OH-terminated amorphous SiO2 (4.1 OH nm⁻²), band of the antisymmetric C-H stretch of CH3 bonded to O (2 modes per cell) at the reacting site after the step O-H* + SiMe3(OMe) → O-SiMe2(OMe)* + CH4, slab model with a cell area of 1.5 nm²
functional: DFT (PBEsol)
remark: not checked against measurements; one small patch, and a learned potential made the glass; the product may have lower forms; rough, from few k-points
total in-plane IR intensity per cell (both components added): 8.4 km/mol